Simulation summary

With r²SCAN, we obtain for Fe<sub>2</sub>Y<sub>2</sub>Si<sub>2</sub>B in C2/m an electronic density of states at the Fermi level N(E<sub>F</sub>) of 0.34 per eV per atom.

Calculations on NiRhZnAl in F-43m with r²SCAN yield an electronic density of states at the Fermi level N(E<sub>F</sub>) of 0.45 per eV per atom.

With r²SCAN, we obtain for YAsS in P4/nmm an electronic density of states at the Fermi level N(E<sub>F</sub>) of 0.066 per eV per atom.

Calculations on ZrCo<sub>4</sub>Cu<sub>3</sub>O<sub>12</sub> in Immm with r2SCAN+U yield an electronic density of states at the Fermi level N(E<sub>F</sub>) of 0.075 per eV per atom.

Calculations on BaAl3Br12 in R3c with r2SCAN+rVV10 yield an electronic density of states at the Fermi level N(E<sub>F</sub>) of 0.78 per eV per atom.

With r2SCAN+rVV10, we obtain for ScLa<sub>2</sub>Sb<sub>2</sub> in P4/mbm an electronic density of states at the Fermi level N(E<sub>F</sub>) of 0.86 per eV per atom.

With r²SCAN, we obtain for CaPdCuZn in R3m an electronic density of states at the Fermi level N(E<sub>F</sub>) of 0.39 per eV per atom.

With r²SCAN, we obtain for YbP<sub>5</sub> in P2<sub>1</sub>/m an electronic density of states at the Fermi level N(E<sub>F</sub>) of 0.72 per eV per atom.

Calculations on Zn<sub>3</sub>RuCa<sub>2</sub> in R-3m with r²SCAN yield an electronic density of states at the Fermi level N(E<sub>F</sub>) of 0.46 per eV per atom.

With r²SCAN, we obtain for FrCs8 in I4/mmm an electronic density of states at the Fermi level N(E<sub>F</sub>) of 1.29 per eV per atom.

Calculations on Al<sub>2</sub>CuSr in Cmcm with r²SCAN yield an electronic density of states at the Fermi level N(E<sub>F</sub>) of 0.40 per eV per atom.

Calculations on Mn<sub>2</sub>Ce<sub>2</sub>C<sub>3</sub> in C2/m with r²SCAN yield an electronic density of states at the Fermi level N(E<sub>F</sub>) of 0.50 per eV per atom.

Calculations on Ca3Zn3In8 in Immm with r²SCAN yield an electronic density of states at the Fermi level N(E<sub>F</sub>) of 0.31 per eV per atom.

Calculations on Zn<sub>9</sub>Ag<sub>2</sub>Y in R-3m with r²SCAN yield an electronic density of states at the Fermi level N(E<sub>F</sub>) of 0.20 per eV per atom.

With r²SCAN, we obtain for W8Mo2Fe in C2/m an electronic density of states at the Fermi level N(E<sub>F</sub>) of 0.41 per eV per atom.

With r²SCAN, we obtain for MgAgGa2 in P4/mmm an electronic density of states at the Fermi level N(E<sub>F</sub>) of 0.31 per eV per atom.